Simulation summary

| Formula | Space group | System | Functional | Result |
|---|---|---|---|---|
| layered NbLiO₂ | - | -0.5% biaxial strain in the (0001) plane | MACE-MPA-0 (machine-learned potential) | strain energy per atom 0.790 meV atom⁻¹; mean biaxial stress (tension positive) -2.455 GPa |
| Cd2InAlO5 | P63/mmc | - | DFT (PBEsol) | volume per atom 13 Å³/atom |